Computed values

r2SCAN ΔSCF on r2SCAN+rVV10 geometries gives a Hf atom (in C6H17HfN2O; bonded to 2 N and O, and to 3 O of the surface) of the adsorbed product of the step O-Hf(NEtMe)3* + H2O → O-Hf(NEtMe)2(OH)* + HNEtMe (earlier: Hf(NEtMe)4 binds at O-H and loses NEtMe as HNEtMe) on hydroxylated hexagonal La2O3(0001), with 10.0 OH per nm² (coverage 0.83 per nm²) (remark: not checked against measurements; one of several forms of this termination; the surface is metastable, as it has a lower form; the product may have lower forms; less sure for a transition metal in a compound) an initial-state effect on the Hf 4f7/2 BE shift, referenced to Hf with 4 N neighbours in gas-phase tetrakis(ethylmethylamido)hafnium of -0.42 eV.